Computed values

rhombohedral Ag3Na3As2 (R-3m); r2SCAN meta-GGA; hole eff. mass (directional harmonic avg.) 0.295 m_0; frequency of the highest optical mode at Γ in the computed cell 256.3 cm^-1